Crystal, Space group, Case, Functional, E_surf [J/m2]
WSiC2, P6_3mc, "(11-20) slab, film 7.7 angstroms in thickness", SevenNet-l3i5 (machine-learned potential), 2.61
In3P2As, I-4m2, "(100) slab, film 4.2 angstroms in thickness", PET-OMAD-S (machine-learned potential), 0.54
WMoN2, P3m1, "(11-20) surface, 8.8 Å film", PBE, 1.19
NaGaTe2, I4/mcm, "(101) slab, film 10.4 angstroms in thickness", PBEsol, 0.40